compound, symmetry, theory, Re εr at 633 nm wavelength, dielectric loss factor ε″ at 633 nm wavelength
Ca3Au2In4, C2/m, r2SCAN, -7.2, 25